First-principles data

Compound & Symmetry & Case & Method & Result \\
\hline
N3 W2 Zr2 & No. 12 & -0.8% axial strain in the [100] direction & r2SCAN & longest W–neighbour distance in the first coordination sphere 2.162 Å; mean ε$_{trans}$ 0.223 % \\
HfTaW2C4 & C2/m & -0.8% biaxial strain in the (001) plane & r2SCAN & longest W–neighbour distance in the first coordination sphere 2.361 Å; strain perpendicular to the (001) plane 0.464 % \\